Calculated properties

Q: What does HISS give for Ba2NiPdSb2 (space group #187) (+2.4% biaxial strain in the (0001) plane, other dimensions held)?
A: The calculated VBM–CBM gap is 0.00 eV.